Calculated properties

In2GaP2As in Imm2, (100) surface, 8.2 Å film by GGA-PBEsol => electron affinity 4.0 eV
chalcopyrite copper indium telluride by HSE => computed E_gap 1.0 eV [expt.: band gap 0.95 eV (chalcopyrite, 298 K)]
millerite (nickel(II) sulfide) by GGA-PBEsol => average DOS within approximately ±0.2 eV of the Fermi level 0.461 states/eV per atom
MoTi in No. 65, neutral V_Mo center, 32-atom cell by DFT-LDA => average DOS within approximately ±0.4 eV of the Fermi level 1.136 states/eV per atom
GaAlNP in P3m1, (11-20) surface, 7.0 Å film by PET-OMat-S+D3(BJ) (machine-learned potential) => surface energy γ 0.7 J/m^2
C2SiTa in No. 186, N_C center (next to 4 Si), 12.5% N by GGA-PBE => average DOS within approximately ±0.4 eV of the Fermi level 0.302 states/eV per atom
Al5In in No. 12, (010) slab, 18.2 Å film by GGA-PBE => E_vac − EF 4.1 eV
C4Nb3Ti in No. 221 by GGA-PBEsol => atomic volume 11 Å3/atom
FeSTe in No. 31, (010) slab, 9.7 Å film by GGA-PBE (remark: doubtful) => surface energy γ 1.1 J/m^2
ZrNbC2 in R-3m, (11-20) surface, 8.0 Å film by GGA-PBEsol => average DOS within approximately ±0.2 eV of the Fermi level 0.295 states/eV per atom
InAlSb2 in Cm by GGA-PBEsol => cell length a 16.63 angstrom, lattice constant b 4.473 angstrom, length of lattice vector c 10.67 angstrom
ordered Zr0.5Ti0.5Si2 in No. 38 by GGA-PBEsol => average DOS within approximately ±0.4 eV of the Fermi level 0.271 states/eV per atom
InGaAsSb in P3m1, (11-20) surface, 6.4 Å film by DFT-LDA => ionization energy 5.1 eV
beta-manganese pyrovanadate, neutral v_O center (4-fold site), 33-atom cell by GGA-PBEsol => net spin magnetic moment per cell 32 μ_B, largest single-site spin moment (m_max) 4.640 μ_B
α-quartz silica in No. 152, (0001) slab, 9.1 Å film by GGA-PBE (remark: doubtful: it includes the strain energy of another functional's geometry) => surface energy γ 2.3 J/m^2 [expt.: SiO2 (quartz, P3121): mean surface energy 0.78 J/m² (powder)]
orthorhombic AgCl2Cs, (001) slab, 11.6 Å film by PET-OMat-S (machine-learned potential) => surface energy γ 0.1 J/m^2